* V2GaC(11-20) slab (space group R-3m), thickness t = 8.7 Å: r2SCAN density of electronic states g(E) within roughly 0.2 eV on either side of the Fermi level 0.660 states/eV per atom
* La4HfAs5(100) slab (space group I4), thickness t = 9.4 Å: HSE06 (remark: doubtful) density of electronic states g(E) within roughly 0.2 eV on either side of the Fermi level 0.306 states/eV per atom
* FeAl6Ge2(10-10) slab (space group P-62m), thickness t = 5.8 Å: r²SCAN+rVV10 density of electronic states g(E) within roughly 0.2 eV on either side of the Fermi level 0.324 states/eV per atom
* BaCaSb (space group P4/nmm): r2SCAN density of electronic states g(E) within roughly 0.2 eV on either side of the Fermi level 1.540 states/eV per atom
* Mo4Cr3 (space group I4/mmm): r2SCAN density of electronic states g(E) within roughly 0.2 eV on either side of the Fermi level 0.622 states/eV per atom
* CaLaPd4Ge2(11-20) slab (space group P-6m2), thickness t = 8.7 Å: HSE06 density of electronic states g(E) within roughly 0.2 eV on either side of the Fermi level 0.552 states/eV per atom
* Y4ZnC2Bi (space group P-6m2): HSE06 density of electronic states g(E) within roughly 0.2 eV on either side of the Fermi level 0.636 states/eV per atom
* HfTi2N2(100) slab (space group Immm), thickness t = 9.3 Å: LDA density of electronic states g(E) within roughly 0.2 eV on either side of the Fermi level 0.643 states/eV per atom